Computed values

| Crystal | Case | Functional | Remark | Result |
|---|---|---|---|---|
| reaction Rh(EtCp)(chd)* → Rh(chd)* + (EtCp)* on Rh(211) precovered with 11.2 H per nm² | 1.78 nm² cell, chd: 1,3-cyclohexadiene | harmonic transition-state theory on r2SCAN+rVV10//rev-vdW-DF2 | the same calculation in rev-vdW-DF2 missed its lab check on clean surfaces' barriers; the saddle has no imaginary mode on a rigid slab; an earlier saddle may be higher; the slab's lower magnetic state isn't used; may be too fast, as any rise to the separated fragments isn't counted | lg(k_fwd/s⁻¹) at 200 °C 11.4; lg(k_fwd/s⁻¹) at 300 °C 11.7; lg(k_fwd/s⁻¹) at 400 °C 11.9; log10 γ (reaction probability per gas-phase collision with the surface, no blocking by the layer, 300 °C) 0.0 |
| the reaction Ru(C2H5)Cp(CO)2* → Ru(CH3CH)Cp(CO)2* + H* on Ru(10-15) precovered with 4.1 C2H5 per nm² | 1.69 nm² cell | harmonic transition-state theory on optB88-vdW//rev-vdW-DF2 | the same calculation in rev-vdW-DF2 missed its lab check on clean surfaces' barriers; may be too fast, as any rise to the separated fragments isn't counted | lg(k_fwd/s⁻¹) at 200 °C 12.8; lg(k_fwd/s⁻¹) at 300 °C 12.9; lg(k_fwd/s⁻¹) at 400 °C 12.9 |
| reaction AlH3(N(CH3)3)* → AlH3* + N(CH3)3* on Ir(111) precovered with 1.9 hfac per nm² | 1.61 nm² cell, hfac: hexafluoroacetylacetonate | harmonic transition-state theory on optB88-vdW//rev-vdW-DF2 | the same calculation in rev-vdW-DF2 missed its lab check on clean surfaces' barriers; it may split as it lands; the barrier may be too high, as the path starts above the reactants' lowest state; only an estimate, as no saddle converged; may be too fast, as any rise to the separated fragments isn't counted; further bonds break past the saddle | lg(k_fwd/s⁻¹) at 200 °C -11.4; lg(k_fwd/s⁻¹) at 300 °C -7.1; lg(k_fwd/s⁻¹) at 400 °C -4.1 |
| the reaction Al(CH3)3* → Al(CH3)2* + CH3* on Mo(110) precovered with 6.2 O per nm² | 1.12 nm² cell | harmonic transition-state theory on rev-vdW-DF2 | this method missed its lab check on clean surfaces' barriers; an adsorbed state may be short-lived; may be too fast, as any rise to the separated fragments isn't counted | lg(k_fwd/s⁻¹) at 200 °C 12.5; lg(k_fwd/s⁻¹) at 300 °C 12.5; lg(k_fwd/s⁻¹) at 400 °C 12.6 |
| the reaction Al(CH3)2* + RuF5* → Al(CH3)2F* + RuF4* on Al/Ru-terminated RuAl(110) | - | harmonic transition-state theory on r2SCAN+rVV10//rev-vdW-DF2 | the same calculation in rev-vdW-DF2 missed its lab check on barriers; the slab's lower magnetic state isn't used | log10 k_fwd (s⁻¹ per site, unit coverages) at 200 °C 10.8; log10 k_fwd (s⁻¹ per site, unit coverages) at 300 °C 11.0; log10 k_fwd (s⁻¹ per site, unit coverages) at 400 °C 11.1 |
| reaction Co(tmeda)Cl2* + H* → Co(tmeda)Cl* + HCl* on Co/Si-terminated CoSi2(110) | tmeda: tetramethylethylenediamine | harmonic transition-state theory on RPBE//rev-vdW-DF2 | the path's real top is probably higher; probably too high; only an estimate, as no saddle converged | log10 k_fwd (s⁻¹ per site, unit coverages) at 200 °C 12.2; log10 k_fwd (s⁻¹ per site, unit coverages) at 300 °C 12.9; log10 k_fwd (s⁻¹ per site, unit coverages) at 400 °C 13.1; log10 k_b (s⁻¹ per site, unit coverages) at 300 °C 12.2 |
| Si₃H₈* → SiH₃SiH₂* + SiH₃* on the (100) face of CoSi, Co/Si-terminated, with 1.3 iPr-amd nm⁻² preadsorbed | 1.56 nm² cell, iPr-amd: N,N'-diisopropylacetamidinate | harmonic transition-state theory on r2SCAN+rVV10//rev-vdW-DF2 | the same calculation in rev-vdW-DF2 missed its lab check on clean surfaces' barriers; an adsorbate has partly split; an adsorbed state may be short-lived; it may split as it lands; the slab's lower magnetic state isn't used | lg(k_fwd/s⁻¹) at 200 °C 7.8; lg(k_fwd/s⁻¹) at 300 °C 8.7; lg(k_fwd/s⁻¹) at 400 °C 9.3 |
| reaction Si2H6* + Cl* → SiH3SiH2* + HCl* on Ru/Si-terminated CsCl-type RuSi(110) precovered with 7.2 Cl per nm² | supercell area of 0.97 nm² | harmonic transition-state theory on r2SCAN+rVV10//rev-vdW-DF2 | the same calculation in rev-vdW-DF2 missed its lab check on clean surfaces' barriers; the surface itself rearranges; the layer rearranges into a higher form than its reference, and a lower one may exist; the barrier may be far too high, as the path may not begin at the reactant's lowest pose | log10 k_fwd (s⁻¹ per site, unit coverages) at 200 °C -2.5; log10 k_fwd (s⁻¹ per site, unit coverages) at 300 °C 0.5; log10 k_fwd (s⁻¹ per site, unit coverages) at 400 °C 2.6 |
| the reaction CC(O)O* → CO2* + C* on Pt(111) | - | harmonic transition-state theory on rev-vdW-DF2 | this method missed its lab check on barriers | lg(k_fwd/s⁻¹) at 200 °C 9.7; lg(k_fwd/s⁻¹) at 300 °C 10.5; lg(k_fwd/s⁻¹) at 400 °C 11.1; log10 k_b (s⁻¹ per site, unit coverages) at 300 °C 2.4 |
| the reaction Hf(N(CH3)2)2CpN* → Hf(N(CH3)2)CpN* + N(CH3)2* on Hf/N-terminated HfN(100) | - | harmonic transition-state theory on optB88-vdW//rev-vdW-DF2 | the same calculation in rev-vdW-DF2 missed its lab check on barriers | lg(k_fwd/s⁻¹) at 200 °C 9.5; lg(k_fwd/s⁻¹) at 300 °C 10.1; lg(k_fwd/s⁻¹) at 400 °C 10.6; log10 k_b (s⁻¹ per site, unit coverages) at 300 °C 5.4 |
| reaction SiH2Cl2* → SiHCl2* + H* on Si-terminated MnP-type RhSi(011) (axes b < a < c) precovered with 4.4 PF3 per nm² | supercell area of 1.58 nm² | harmonic transition-state theory on RPBE//rev-vdW-DF2 | the reactant is unbound in this method, so this means little | lg(k_fwd/s⁻¹) at 200 °C -4.7; lg(k_fwd/s⁻¹) at 300 °C -2.0; lg(k_fwd/s⁻¹) at 400 °C -0.1 |
| conversion of Al(N(CH₃)₂)2 and NiCl₂ into Al(N(CH₃)₂)2Cl and NiCl (all adsorbed) on the aluminum-terminated (101̄1) face of Ni₂Al₃ | - | harmonic transition-state theory on rev-vdW-DF2 | this method missed its lab check on barriers | log10 k_fwd (s⁻¹ per site, unit coverages) at 200 °C 6.2; log10 k_fwd (s⁻¹ per site, unit coverages) at 300 °C 7.3; log10 k_fwd (s⁻¹ per site, unit coverages) at 400 °C 8.0; log10 k_b (s⁻¹ per site, unit coverages) at 300 °C 2.7 |
| the reaction cyclo[C(CH3)(NCH3)N(CH3)SiH2]* → SiH2C(CH3)(NCH3)2* on Ni/Si-terminated NiSi(010) (axes b < a < c) | - | harmonic transition-state theory on RPBE//rev-vdW-DF2 | a bond is so stretched that an adsorbate may be little more than its pieces; the barrier may be far too high, as the path may not begin at the reactant's lowest pose; only an estimate, as no saddle converged | lg(k_fwd/s⁻¹) at 200 °C 11.1; lg(k_fwd/s⁻¹) at 300 °C 11.5; lg(k_fwd/s⁻¹) at 400 °C 11.7 |
| dissociation of adsorbed SiH₃CH₃ into adsorbed CH₃ and SiH₃ on Si-terminated TaSi₂(101̄2) with 7.9 preadsorbed Br atoms per nm² | supercell area of 1.53 nm² | harmonic transition-state theory on r2SCAN+rVV10//rev-vdW-DF2 | the same calculation in rev-vdW-DF2 missed its lab check on clean surfaces' barriers; the surface itself rearranges; an adsorbed state may be short-lived; the layer has a lower arrangement that the search missed; the layer rearranges into a higher form than its reference, and a lower one may exist; may include a further rebuilding of the surface | lg(k_fwd/s⁻¹) at 200 °C -33.9; lg(k_fwd/s⁻¹) at 300 °C -26.1; lg(k_fwd/s⁻¹) at 400 °C -20.7; log10 k_b (s⁻¹ per site, unit coverages) at 300 °C -7.4 |
| AlClI₃* → AlClI₂* + I* step on the (001) face of Al/Cu-terminated η2-CuAl, indexed with b < c < a | - | harmonic transition-state theory on r2SCAN+rVV10//rev-vdW-DF2 | the same calculation in rev-vdW-DF2 missed its lab check on barriers | lg(k_fwd/s⁻¹) at 200 °C 12.1; lg(k_fwd/s⁻¹) at 300 °C 12.1; lg(k_fwd/s⁻¹) at 400 °C 12.1; log10 k_b (s⁻¹ per site, unit coverages) at 300 °C 10.2 |
| the reaction Si2H6* + Br* → SiH3SiH2* + HBr* on Si-terminated HfSi(210) (axes b < c < a) | - | harmonic transition-state theory on r2SCAN+rVV10//rev-vdW-DF2 | the same calculation in rev-vdW-DF2 missed its lab check on barriers; an adsorbate has partly split | log10 k_fwd (s⁻¹ per site, unit coverages) at 200 °C -5.2; log10 k_fwd (s⁻¹ per site, unit coverages) at 300 °C -2.0; log10 k_fwd (s⁻¹ per site, unit coverages) at 400 °C 0.3; log10 k_b (s⁻¹ per site, unit coverages) at 300 °C 8.4 |
| reaction CO* → C* + O* on Si/Ti-terminated C54-TiSi2(131) (axes a < b < c) | - | harmonic transition-state theory on rev-vdW-DF2 | this method missed its lab check on barriers | lg(k_fwd/s⁻¹) at 200 °C 2.8; lg(k_fwd/s⁻¹) at 300 °C 4.5; lg(k_fwd/s⁻¹) at 400 °C 5.8; log10 of the reactive sticking coefficient at 300 °C 0.0 |
| the reaction MoBr4* → MoBr3* + Br* on Si-terminated tetragonal MoSi2(112) precovered with 6.5 Br per nm² | 1.24 nm² cell | harmonic transition-state theory on RPBE//rev-vdW-DF2 | the surface itself rearranges; the layer has a lower arrangement that the search missed; the saddle has no imaginary mode on a rigid slab; the layer rearranges into a higher form than its reference, and a lower one may exist; getting through the layer probably has a higher barrier; may be too fast, as any rise to the separated fragments isn't counted; the reactant is unbound in this method, so this means little | lg(k_fwd/s⁻¹) at 200 °C -32.9; lg(k_fwd/s⁻¹) at 300 °C -25.4; lg(k_fwd/s⁻¹) at 400 °C -20.1 |
| the reaction Ni(Cp)* → Ni(cyclo[CCHCHCHCH])* + H* on Al-terminated NiAl(100) | - | harmonic transition-state theory on r2SCAN+rVV10//rev-vdW-DF2 | the same calculation in rev-vdW-DF2 missed its lab check on barriers | lg(k_fwd/s⁻¹) at 200 °C -2.1; lg(k_fwd/s⁻¹) at 300 °C 0.5; lg(k_fwd/s⁻¹) at 400 °C 2.3; log10 k_b (s⁻¹ per site, unit coverages) at 300 °C 1.2 |
| reaction Al(N(CH3)2)3* → Al(N(CH3)2)2* + N(CH3)2* on Al-terminated θ-CuAl2(001) precovered with 8.2 Cl per nm² | supercell area of 1.83 nm² | harmonic transition-state theory on rev-vdW-DF2 | this method missed its lab check on clean surfaces' barriers; the surface itself rearranges; the layer rearranges into a higher form than its reference, and a lower one may exist; getting through the layer probably has a higher barrier; only an estimate, as no saddle converged; may be too fast, as any rise to the separated fragments isn't counted | lg(k_fwd/s⁻¹) at 200 °C -5.6; lg(k_fwd/s⁻¹) at 300 °C -3.2; lg(k_fwd/s⁻¹) at 400 °C -1.5; log10 γ (reaction probability per gas-phase collision with the surface, no blocking by the layer, 300 °C) -14.0 |
| reaction NiCp(NO)* → Ni(Cp)* + NO* on Ni-terminated δ-Ni2Si(100) (axes b < a < c) | - | harmonic transition-state theory on RPBE//rev-vdW-DF2 | an adsorbate's ring lies on the surface, and has nearly left its metal | lg(k_fwd/s⁻¹) at 200 °C 9.4; lg(k_fwd/s⁻¹) at 300 °C 10.2; lg(k_fwd/s⁻¹) at 400 °C 10.8 |
| the reaction Zr(C2H5)I3* → Zr(C2H4)I3* + H* on Al-terminated D023-ZrAl3(110) | - | harmonic transition-state theory on RPBE//rev-vdW-DF2 | the barrier may be too low, as DFT didn't follow the whole path | lg(k_fwd/s⁻¹) at 200 °C 7.6; lg(k_fwd/s⁻¹) at 300 °C 8.6; lg(k_fwd/s⁻¹) at 400 °C 9.3; log10 k_b (s⁻¹ per site, unit coverages) at 300 °C 8.3 |